Computed values

Compound & Symmetry & System & Theory & Remark & Result \\
\hline
reactant complex (RC) for MoCl5 + CH3CH(CH3)OH → Mo(CH3CH(CH3)O)Cl4 + HCl (protolysis, gas phase) & - & multiplicity = 2 & ωB97X-D3(BJ) & - & entropy relative to the separated reactants at 298 K and 1 bar -176.1 J/(mol K); Σq_Hirshfeld (atoms of reactant 1) -0.19 e; α minus β electron population on the first reactant's atoms 1.00 \\
cubic ScCu4Sn & F-43m & - & r2SCAN meta-GGA & the lattice has imaginary phonons at 295 K in one or more functionals & lattice parameter a 7.041 angstrom \\
the gas-phase dissociative electron attachment e⁻ + InMeF(dmp) → InMe(dmp) + F⁻ & - & dmp: 3-dimethylaminopropyl & PBE0-D3(BJ)//ωB97X-D3(BJ) & not checked against measurements & reaction threshold energy from thermochemistry at 0 K 2.08 eV \\
clean W(110) & - & surface W atom (bonded to 10 W, and to Br of the adsorbate; level with the adsorbate-free surface's top heavy atom; one of 4 alike) beside reacted HfBr4 (split into Br2Hf (on W) and 2 × Br (on W)), at a coverage of 0.88/nm² & RPBE ΔSCF on r2SCAN+rVV10 geometries & its lab check passed, but had no case like this; other products may be lower & W 4f7/2 binding energy (referenced to the Fermi level, calibrated to one measured line) 31.20 eV; W 4f7/2 chemical shift referenced to the substrate's own W 4f7/2 line -0.19 eV \\
wet chemical oxidation of the Si-Si bond in silicon (cluster model Si(OH)3-SiH3) by aqueous HO2⁻ & - & 1 further explicit water, etchant at 1 mol/L, multistep oxidation & DLPNO-CCSD(T)/CBS//B3LYP-D4 plus ωB97M-V/SMD solvation & this method missed its lab check; with so few waters the separated reactants lie too high, so the etchant seems too reactive & Gibbs free energy barrier at 25 °C (largest rise from the reactants or any preceding minimum) 22.5 kJ/mol; log10 of the Eyring rate constant per bond (s⁻¹) at 25 °C and 1 M etchant 8.9 \\
loss of the cyclo-CCHCHCHCH ligand from Ni(cyclo-CCHCHCHCH)(CH2CHCH2)* to the Ni(111) surface, leaving Ni(CH2CHCH2)* & - & - & harmonic transition-state theory on r2SCAN+rVV10//rev-vdW-DF2 & the same calculation in rev-vdW-DF2 missed its lab check on barriers; no saddle, and the path may rise further & log10 of the forward rate constant in s⁻¹ at 200 °C 3.0; log10 of the forward rate constant in s⁻¹ at 300 °C 5.0; log10 of the forward rate constant in s⁻¹ at 400 °C 6.4; log10 of the reverse reaction rate per site in s⁻¹ at unit coverages and 300 °C 13.1 \\
bare Co(0001) & - & ordered monolayer of the carboxylic acid C13H26O2 (R-COOH → RCOO* + ½ H2, R = dodecyl) & r2SCAN+rVV10 on rev-vdW-DF2 geometries & not checked against measurements; a small difference, which magnifies errors & ΔE_rxn per additional molecule for a coverage change from 3.81 to 4.76 nm⁻² (exothermic if negative) -2.1 eV; ΔE_rxn per additional molecule for a coverage change from 4.76 to 5.44 nm⁻² (exothermic if negative) -2.1 eV \\
C-for-O substitution at the (010)-plane 180° ferroelectric domain wall in o-phase (Pca2_1) Hf0.5Zr0.5O2 & - & Pbca-like wall with tetragonal mode reversed and polar layers in registry, layered cation order along c, q = -2, defect at (0.25, 0.75, 0.25) in the nonpolar parent cell, 3-fold coordinated O site, one defect per 53 Å² of wall, wall motion with O passing through the cation plane & r2SCAN on r2SCAN+rVV10 geometries & not checked against measurements; uncorrected for its images' field, which can attract the wall & barrier to the wall stepping through the defect in the more favorable direction 0.752 eV; energy barrier for the domain wall to step through the defect in the harder direction 0.816 eV; ΔE_barrier for the DW to pass the defect, overall, easier direction 0.951 eV; ΔE_barrier for the DW to pass the defect, overall, harder direction 0.956 eV \\